{"compound": "interstitial H near the Al2SiO5/GaN(0001) interface", "system": "2.8 Å into the amorphous Al2SiO5 from interface 2, the N face, (000-1), of GaN against Al2SiO5, bonded to 1 O at charge +1, bonded to 1 Al at charge -1", "method": "HSE06", "remark": "one site in one model; its depth differs with its charge", "net spin moment, q = -1 [μ_B]": 0.00, "shortest bond length of the H atom, to Al, charge state -1 [Å]": 1.624, "intrinsic atomic orbital charge, H atom, q = -1 [e]": -0.27}
{"compound": "gallium(III) nitride", "system": "In_Ga-Mn_Ga, charge -1, spin 5/2, about Cs symmetry, nucleus: Ga with 4 N at 1.91 to 1.96 Å, 3.23 Å from the atom with the most spin, mean of 2 alike", "method": "PBEsol on HSE06 geometries", "⁶⁹Ga quadrupolar coupling constant CQ [MHz]": -11.2, "N↑ − N↓ in the atom's Voronoi cell [electrons]": 0.011}